Simulation summary

Formula  Space group  Method  Shortest Cu–Cl bond length [Å]  Shortest In–Cl bond length [Å]  Shortest K–Cl bond length [Å]
monoclinic InCuKCl5  C2/c, no. 15  r²SCAN+rVV10  2.27  2.53  3.06